{"compound": "Mn at the coincidence-site interface joining Mo(001) to TiN(001)", "system": "solute coverage 1 atom per 0.79 nm², 8:9 coincidence cell, 45° rotation, TiN strained -0.7% and -0.7%", "method": "RPBE", "remark": "the same calculation in r2SCAN missed its lab check; an idealized interface, with no sites tried inside the TiN", "Rice-Wang change in work of separation per solute atom, solute on the Mo fracture surface (negative if embrittling) [eV]": 0.36}
{"compound": "Cl substituting for Al at the coincidence interface of RuAl(110) with Ti(0001)", "system": "one solute atom per 1.26 nm², matched at 10:18 surface cells, rotated by 5.3°, Ti strained by -2.2% and -4.2%", "method": "RPBE", "remark": "the same calculation in r2SCAN missed its lab check; an idealized interface, with no sites tried inside the Ti; the conductor would break within itself first", "Rice-Wang change in work of separation per solute atom, solute on the Ti fracture surface (negative if embrittling) [eV]": -3.38}
{"compound": "Cl at the coincidence interface of Cu(111) with two sheets of graphene", "system": "one solute atom per 0.66 nm², matched at 12:13 surface cells, rotated by 16.1°, graphene strained by -1.5% and -1.5%", "method": "rev-vdW-DF2", "remark": "the same calculation in r2SCAN missed its lab check; an idealized interface, with no sites tried inside the graphene", "Rice-Wang change in work of separation per solute atom, solute on the Cu fracture surface (negative if embrittling) [eV]": -1.24}
{"compound": "Sn at the bcc Mo Σ13 (431)[-111] symmetric tilt boundary", "system": "Γ = 1/1.01 atoms/nm²", "method": "RPBE", "remark": "only its sign in r2SCAN was checked against measurements", "Rice-Wang change in work of separation per solute atom, solute at its most stable site on either fracture surface (negative if embrittling) [eV]": -1.86}
{"compound": "Mn on the Al sublattice at the metastable structure of the Σ5 (310)[001] symmetric tilt boundary in θ-CuAl2", "system": "Γ = 1/0.91 atoms/nm²", "method": "PBEsol", "remark": "not checked against measurements", "Rice-Wang change in work of separation per solute atom, solute at its most stable site on either fracture surface (negative if embrittling) [eV]": 0.34}
{"compound": "interstitial N at the metastable form of the coincidence interface of Al-terminated θ-CuAl2(001) with Ta-terminated WC-type TaN(0001)", "system": "solute coverage 1 atom per 1.08 nm², 3:15 coincidence cell, 15° rotation, TaN strained 0.1% and -3.7%", "method": "r2SCAN", "remark": "this method missed its lab check; an idealized interface, with no sites tried inside the TaN; the clean interface may be only metastable; the host has moments that may be an artifact; the conductor would break within itself first; the fracture surfaces are metastable", "change in ideal work of separation per segregant atom, Rice-Wang thermodynamic model, segregant on the CuAl2 fracture surface (negative if embrittling) [eV]": 0.27, "ΔW_sep/A, solute on the CuAl2 fracture surface [J m-2]": 0.04}
{"compound": "Al at the symmetric [1-100] tilt grain boundary with (11-22) boundary plane in hcp Ru", "system": "Γ = 1/0.95 atoms/nm²", "method": "PBEsol", "remark": "only its sign in r2SCAN was checked against measurements", "Rice-Wang change in work of separation per solute atom, solute at its most stable site on either fracture surface (negative if embrittling) [eV]": -0.98}
{"compound": "Co at the Ir/TiN coincidence phase boundary with (111) planes facing each other and Ti-terminated TiN", "system": "solute coverage 1 atom per 1.02 nm², 16:13 coincidence cell, 13.9° rotation, TiN strained 0.8% and 0.8%", "method": "r2SCAN", "remark": "this method missed its lab check; an idealized interface, with no sites tried inside the TiN; the conductor would break within itself first", "Rice-Wang change in work of separation per solute atom, solute on the Ir fracture surface (negative if embrittling) [eV]": -0.20, "solute-induced change in work of separation, with the solute on the Ir side after fracture [J m-2]": -0.03}